Experimentally, unstrained Ag2Se (P212121) has a band gap of 0.08 eV (293 K). Within PBEsol, Ag$_2$Se in P2$_1$2$_1$2$_1$, No. 19 (under biaxial strain of +0.75% in the (001) plane) is found to have a calculated bandgap energy of 0.00 eV.
When unstrained NiAl (CsCl structure, Pm-3m) is measured, the band gap is 0 eV (metallic, no gap). B2 NiAl in Pm-3m (+4.5% shear strain between [110] and [001]) was studied in PBEsol, where its calculated bandgap energy equals 0.00 eV.
Within PBEsol, an atomically thin sheet of CuI$_2$ is found to have a calculated bandgap energy of 0.00 eV.
Experimentally, AlP (F-43m) has a band gap of 2.5 eV (0 K). zinc-blende AlP in F-43m was studied in HSE06, where its calculated bandgap energy equals 2.28 eV.